Simulation summary

With r²SCAN+rVV10, we obtain for the Nb(110) surface carrying 6.5 adsorbed iodine atoms per nm², with no termination before adsorption (0.92 nm² cell) a number of broken back bonds in the cell of 0.

With r²SCAN+rVV10, we obtain for MgO(111) (hydroxylated, initial bridging OH: 13.1 nm⁻², HCl adsorbed: 6.6 nm⁻²) (0.92 nm² cell) (remark: a rebuilt layer, which a real surface needn't reach) a number of broken back bonds in the cell of 12.

With r²SCAN+rVV10, we obtain for adatom–rest-atom Si(111)(2×2) dosed from the pristine state to 2.0 adsorbed HCl per nm² (1.53 nm² cell) (remark: a rebuilt layer, which a real surface needn't reach) a number of broken back bonds in the cell of 6.

Calculations on initially bare ZrN(100), after adsorbing 9.5 Cl per nm² (0.84 nm² cell) with r²SCAN+rVV10 yield a number of broken back bonds in the cell of 0.

Calculations on the Ag(111) surface carrying 6.9 adsorbed oxygen atoms per nm², with no termination before adsorption (0.86 nm² cell) with r²SCAN+rVV10 (remark: a rebuilt layer, which a real surface needn't reach) yield a number of broken back bonds in the cell of 18.

With r²SCAN+rVV10, we obtain for hydroxylated α-Al2O3(1-102), with 4.1 terminal OH and 4.1 bridging OH per nm², after adsorbing 0.8 HCl per nm² (1.22 nm² cell) (remark: the starting surface has a lower form) a number of broken back bonds in the cell of 0.

With r²SCAN+rVV10, we obtain for restructured pre-fluorinated monoclinic HfO2(-111) carrying F, following adsorption of 3.1 HF molecules per nm² (1.31 nm² cell) (remark: a rebuilt layer, which a real surface needn't reach) a number of broken back bonds in the cell of 9.